Simulation summary

Formula; Symmetry; Case; Theory; Remark; Result
OH-terminated α-cristobalite SiO2(101) with 4.9 single Si-OH groups per nm²; -; band of the O-H stretch of OH bonded to Si (2 modes per cell) at the reacting site before the step O-H* + Hf(MeCp)2Me(OMe) → O-Hf(MeCp)2(OMe)* + CH4, 1.6 nm² cell; DFT-PBEsol; -; mean internuclear distance r of the bonds taking part in the stretch 0.979 angstrom
clean (110)-oriented RuAl surface; -; "surface Al atom (bonded to 6 Ru and 3 Al, and to 2 C and Ru of the adsorbate; 0.1 Å below the adsorbate-free surface's top heavy atom) beside intact adsorbed tricarbonyl(2,3-dimethylbutadiene)ruthenium, coverage 1.00 per nm²"; r²SCAN+rVV10; at best metastable, as a reacted form is lower; Al–Ru bond length to the adsorbate 2.64 angstrom
bcc W(110) / Ti-terminated C49 TiSi2(010) junction; -; listed from the bottom up, matched at 9:5 surface cells, strained by up to 1.8%, close-packed rows parallel; DFT-r2SCAN; "an idealized interface; a lower structure may exist"; "electrons lost per unit area by the lower W (Bader analysis, negative if gained) -0.9 e/nm²; Bader-partitioned net charge per unit area of the upper TiSi2 0.9 e/nm²"
gaseous CHCl2I; -; name: dichloroiodomethane; B2GP-PLYP-D3(BJ)//ωB97X-D3(BJ); "not checked against measurements; not a one-electron transition, so may not be a spectrum's first strong band"; vertical electron detachment energy of the weakly bound anionic fragment complex 3.35 eV
bixbyite In2O3; Ia-3, #206; nitrogen–germanium complex (N_O–Ge_In), charge +1, spin 1/2, on the In site with 6 O at a mean 2.18 Å, about C1 symmetry, nucleus: In with 6 O at 2.12 to 2.29 Å, 4.06 Å from the atom with the most spin; PBEsol on HSE06 geometries; "this charge is never the stable one; the sign means little, as η is near 1"; ¹¹⁵In nuclear quadrupole coupling constant -133 MHz
the reactant complex of the gas-phase ligand exchange SiH3N(CH3)2 + AlH3 → SiH4 + AlH2(N(CH3)2); -; singlet; ωB97X-D3(BJ); -; "entropy with respect to the infinitely separated reactants (298 K, 1 bar) -156.1 J/(mol K); net charge of the first reactant fragment from Hirshfeld population analysis 0.30 e"
Si-terminated hexagonal MoSi2(10-11) with one Mo atom 1.7 Å below the surface replaced by Ga; -; Ga relaxes off the site; r²SCAN+rVV10 on rescaled rev-vdW-DF2 geometries; the same calculation in rev-vdW-DF2 missed its lab check on pure metals; "reaction energy of Ga-for-Mo substitution by GaH3 gas, with 3/2 H2(g) and solid Mo as by-products 0.27 eV; segregation energy ΔE_seg referenced to a like site 4.6 Å beneath the surface (negative values favour this site) -2.36 eV"
short-circuited W(110)/Hf0.5Zr0.5O2(001)/W(110) capacitor with a polar Pca2_1 film; -; 8 cation planes thick, ordered alloy, bcc W strained to fit the film, abrupt single-domain model, polarization counted from cubic fluorite, with 1/2 O removed and 1/2 F added for each outermost cation at its top interface, polarized away from the top interface; r²SCAN+rVV10; not checked against measurements; out-of-plane internal field E_int in the film (positive if parallel to the polarization) 2.8 MV/cm